Computed values

PBEsol+DMFT run on MnFeHfSi2 (manganese iron hafnium silicide) (I-4m2) finished: largest paramagnetic-state d-shell local moment at long times = 2.006 μ_B, maximum instantaneous local moment of a d shell = 2.561 μ_B
PBEsol+DMFT run on W2MoVTe8 (P3m1) finished: largest paramagnetic-state d-shell local moment at long times = 0.772 μ_B, maximum instantaneous local moment of a d shell = 2.009 μ_B
PBEsol+DMFT run on intermetallic Nb2Ru2Al (C2/m) finished: largest paramagnetic-state d-shell local moment at long times = 0.116 μ_B, maximum instantaneous local moment of a d shell = 1.725 μ_B, quasiparticle mass renormalization = 1.127
PBEsol+DMFT run on HfVGa (P4/nmm) finished: largest paramagnetic-state d-shell local moment at long times = 0.369 μ_B, maximum instantaneous local moment of a d shell = 1.935 μ_B, quasiparticle mass renormalization = 1.251
PBEsol+DMFT run on Ag2FeCuAs2O8 (P-4) finished: largest paramagnetic-state d-shell local moment at long times = 3.818 μ_B, maximum instantaneous local moment of a d shell = 3.847 μ_B
PBEsol+DMFT run on MnS2 (manganese sulfide) (Pm), neutral interstitial copper (Cu_i), 24 atoms per supercell finished: largest paramagnetic-state d-shell local moment at long times = 3.000 μ_B, maximum instantaneous local moment of a d shell = 3.270 μ_B
PBEsol+DMFT run on L12 TiIr3 (Pm-3m), In substituting for Ti, 1 in 8 finished: largest paramagnetic-state d-shell local moment at long times = 0.064 μ_B, maximum instantaneous local moment of a d shell = 1.567 μ_B
PBEsol+DMFT run on ZrNbSe4 (zirconium niobium selenide) (P2/m), ultrathin sheet, 1-layer finished: largest paramagnetic-state d-shell local moment at long times = 0.216 μ_B, maximum instantaneous local moment of a d shell = 1.704 μ_B, quasiparticle mass renormalization = 1.122
PBEsol+DMFT run on intermetallic RhCo5Ni2 (Pmmn), (100) surface, film thickness 4.0 Å finished: largest paramagnetic-state d-shell local moment at long times = 1.212 μ_B, maximum instantaneous local moment of a d shell = 1.756 μ_B, quasiparticle mass renormalization = 2.763
PBEsol+DMFT run on full-Heusler MnFe2Si, calcium incorporated on the manganese sublattice (CaMn), substitution level 1/8 finished: largest paramagnetic-state d-shell local moment at long times = 2.939 μ_B, maximum instantaneous local moment of a d shell = 3.224 μ_B
PBEsol+DMFT run on Ni4S (nickel sulfide) (P-421c), (001) surface, film thickness 5.0 Å finished: largest paramagnetic-state d-shell local moment at long times = 0.535 μ_B, maximum instantaneous local moment of a d shell = 1.048 μ_B, quasiparticle mass renormalization = 2.901
PBEsol+DMFT run on intermetallic Co2Pt5Ni3 (C2/m), (100) surface, film thickness 8.1 Å finished: largest paramagnetic-state d-shell local moment at long times = 1.723 μ_B, maximum instantaneous local moment of a d shell = 1.953 μ_B, quasiparticle mass renormalization = 3.123
PBEsol+DMFT run on ordered Zr0.75Ti0.25N (I4/mmm), hafnium incorporated on the zirconium sublattice (HfZr) (site 1 of 2), 8.33% Hf substitution finished: largest paramagnetic-state d-shell local moment at long times = 0.162 μ_B, maximum instantaneous local moment of a d shell = 1.449 μ_B
PBEsol+DMFT run on Zr2WTiTe8 (zirconium tungsten titanium telluride) (C2/m), ultrathin sheet, 1-layer finished: largest paramagnetic-state d-shell local moment at long times = 0.098 μ_B, maximum instantaneous local moment of a d shell = 1.550 μ_B, quasiparticle mass renormalization = 1.022
PBEsol+DMFT run on rock-salt NbC (Fm-3m) finished: largest paramagnetic-state d-shell local moment at long times = 0.044 μ_B, maximum instantaneous local moment of a d shell = 1.653 μ_B, quasiparticle mass renormalization = 1.055
PBEsol+DMFT run on Ti2AlC MAX phase (P63/mmc), Ru substituting for Ti, 1 in 16 finished: largest paramagnetic-state d-shell local moment at long times = 0.123 μ_B, maximum instantaneous local moment of a d shell = 1.558 μ_B